Co₃Ni₃P₄ in Pmm2, neutral Ni-site vacancy (11-fold site), 30-atom supercell / DFT-PBE (remark: doubtful: the average over energy may be far from the value at the Fermi level itself, and can even change the other way) / density of states within about 0.4 eV of the Fermi level: 0.451 states/eV per atom
V in Im-3m / DFT-PBEsol / density of states within about 0.4 eV of the Fermi level: 1.583 states/eV per atom
Ru₅Pt₃ in Pmm2 / DFT-PBE / density of states within about 0.4 eV of the Fermi level: 1.195 states/eV per atom
Hf₄AlN₃ in P6₃/mmc / DFT-PBE / density of states within about 0.4 eV of the Fermi level: 0.234 states/eV per atom